| Formula | System | Method | Remark | Result |
|---|---|---|---|---|
| Al(hfac)Cl2 adsorbed on Al/Cu-terminated η2-CuAl(001) (axes b < c < a) | hfac: hexafluoroacetylacetonate | detailed balance with unit sticking on optB88-vdW//rev-vdW-DF2 | the same calculation in rev-vdW-DF2 missed its lab check on binding energies | log10 of the desorption rate constant in s⁻¹ (200 °C) -17.0; log10 of the desorption rate constant in s⁻¹ (300 °C) -10.7; log10 of the desorption rate constant in s⁻¹ (400 °C) -6.4 |
| AlH2(Me-amd)/Ni(111) | Me-amd: N,N'-dimethylacetamidinate | detailed balance with unit sticking on r2SCAN+rVV10//rev-vdW-DF2 | the same calculation in rev-vdW-DF2 missed its lab check on binding energies; some starts fell apart, so it may be short-lived | log10 of the desorption rate constant in s⁻¹ (300 °C) -1.3; log10 of the desorption rate constant in s⁻¹ (400 °C) 1.7 |
| Al(hfac)I2 adsorbed on Al/Cu-terminated θ-CuAl2(101) | hfac: hexafluoroacetylacetonate | detailed balance with unit sticking on optB88-vdW//rev-vdW-DF2 | the same calculation in rev-vdW-DF2 missed its lab check on binding energies; some starts fell apart, so it may be short-lived | log10 of the desorption rate constant in s⁻¹ (200 °C) -2.8; log10 of the desorption rate constant in s⁻¹ (300 °C) 0.9; log10 of the desorption rate constant in s⁻¹ (400 °C) 3.5 |
| AlH2F adsorbed on Al-terminated NiAl(100) | - | detailed balance with unit sticking on r2SCAN+rVV10//rev-vdW-DF2 | the same calculation in rev-vdW-DF2 missed its lab check on binding energies | log10 of the desorption rate constant in s⁻¹ (200 °C) -13.7; log10 of the desorption rate constant in s⁻¹ (300 °C) -8.4; log10 of the desorption rate constant in s⁻¹ (400 °C) -4.7 |
| cyclo[C(CH2CH3)CH2CH2CH2CH] adsorbed on Al-terminated Ni2Al3(10-11) | - | detailed balance with unit sticking on rev-vdW-DF2 | this method missed its lab check on binding energies | log10 of the desorption rate constant in s⁻¹ (200 °C) 1.5; log10 of the desorption rate constant in s⁻¹ (300 °C) 4.4; log10 of the desorption rate constant in s⁻¹ (400 °C) 6.4 |
| W(C6H6)2_ads on tungsten (110) | - | detailed balance with unit sticking on optB88-vdW//rev-vdW-DF2 | the same calculation in rev-vdW-DF2 missed its lab check on binding energies | log10 of the desorption rate constant in s⁻¹ (200 °C) -2.2; log10 of the desorption rate constant in s⁻¹ (300 °C) 1.0 |
| CH3CHCH2 on the Al-terminated (110) surface of D0₂₃ ZrAl3 | - | detailed balance with unit sticking on optB88-vdW//rev-vdW-DF2 | the same calculation in rev-vdW-DF2 missed its lab check on binding energies | log10 of the desorption rate constant in s⁻¹ (200 °C) 7.1; log10 of the desorption rate constant in s⁻¹ (300 °C) 8.9; log10 of the desorption rate constant in s⁻¹ (400 °C) 10.1 |
| CpH adsorbed on Rh(100) | - | detailed balance with unit sticking on rev-vdW-DF2 | this method missed its lab check on binding energies | log10 of the desorption rate constant in s⁻¹ (200 °C) -10.1; log10 of the desorption rate constant in s⁻¹ (300 °C) -5.2; log10 of the desorption rate constant in s⁻¹ (400 °C) -1.8 |
| TiCl4 adsorbed on Si/Ti-terminated Ti5Si3(0001) | - | detailed balance with unit sticking on optB88-vdW//rev-vdW-DF2 | the same calculation in rev-vdW-DF2 missed its lab check on binding energies; the program warned about an electronic state | log10 of the desorption rate constant in s⁻¹ (200 °C) -11.8; log10 of the desorption rate constant in s⁻¹ (300 °C) -6.8; log10 of the desorption rate constant in s⁻¹ (400 °C) -3.4 |
| Sc(Me-amd)Cp2 adsorbed on Sc/Si-terminated ScSi(010) (axes c < a < b) | Me-amd: N,N'-dimethylacetamidinate | detailed balance with unit sticking on rev-vdW-DF2 | this method missed its lab check on binding energies; an adsorbate's ring lies on the surface, and has nearly left its metal; some starts fell apart, so it may be short-lived | log10 of the desorption rate constant in s⁻¹ (200 °C) -5.8; log10 of the desorption rate constant in s⁻¹ (300 °C) -0.9; log10 of the desorption rate constant in s⁻¹ (400 °C) 2.4 |
| AlF3 adsorbed on Al/Ru-terminated RuAl(110) | - | detailed balance with unit sticking on RPBE//rev-vdW-DF2 | the same calculation in rev-vdW-DF2 missed its lab check on binding energies | log10 of the desorption rate constant in s⁻¹ (200 °C) 6.8; log10 of the desorption rate constant in s⁻¹ (300 °C) 8.4; log10 of the desorption rate constant in s⁻¹ (400 °C) 9.5 |
| TiCpCl3 adsorbed on Si/Ti-terminated C54-TiSi2(131) (axes a < b < c) | - | detailed balance with unit sticking on rev-vdW-DF2 | this method missed its lab check on binding energies; some starts fell apart, so it may be short-lived | log10 of the desorption rate constant in s⁻¹ (200 °C) -11.2; log10 of the desorption rate constant in s⁻¹ (300 °C) -6.2; log10 of the desorption rate constant in s⁻¹ (400 °C) -2.6 |
| Si(CH3)3(OCH(CH2N(CH3)2)(CH3)) adsorbed on Cu(111) | - | detailed balance with unit sticking on rev-vdW-DF2 | this method missed its lab check on binding energies | log10 of the desorption rate constant in s⁻¹ (200 °C) 9.3; log10 of the desorption rate constant in s⁻¹ (300 °C) 10.9; log10 of the desorption rate constant in s⁻¹ (400 °C) 11.9 |